| Compound | Symmetry | Theory | Result |
|---|---|---|---|
| Sr3HfV2O9 | C2 | r2SCAN+U | field gradient Vzz (Hf) -4.25 ×10²¹ V/m²; field gradient's asymmetry (Hf) 0.92; quadrupole coupling size (Hf) 346 MHz; highest NQR line (Hf) 67.5 MHz; field gradient Vzz (V) 3.12 ×10²¹ V/m²; field gradient's asymmetry (V) 0.92 |
| Rb3CaMn2F9 | P-3m1 | r2SCAN+U | field gradient Vzz (Ca) -0.27 ×10²¹ V/m²; field gradient's asymmetry (Ca) 0.00; quadrupole coupling size (Ca) 0.266 MHz; highest NQR line (Ca) 0.057 MHz; field gradient Vzz (Mn) 0.112 ×10²¹ V/m²; field gradient's asymmetry (Mn) 0.00 |
| TiCoNi2 | I4/mmm | r2SCAN | field gradient Vzz (Ti) -0.72 ×10²¹ V/m²; field gradient's asymmetry (Ti) 0.00; quadrupole coupling size (Ti) 4.28 MHz; highest NQR line (Ti) 0.918 MHz; field gradient Vzz (Co) -6.78 ×10²¹ V/m²; field gradient's asymmetry (Co) 0.00 |
| CdGeAsP | I212121 | r2SCAN | field gradient Vzz (As) -17.3 ×10²¹ V/m²; field gradient's asymmetry (As) 0.77; quadrupole coupling size (As) 130 MHz; highest NQR line (As) 71.4 MHz; field gradient Vzz (P) -7.28 ×10²¹ V/m²; field gradient's asymmetry (P) 0.75 |